Q: What does HSE06 hybrid DFT give for the Sr₂Ru₃O₈(110) surface (C2/m) (t_film = 10.8 Å)?
A: The largest on-site spin moment is 1.327 μB.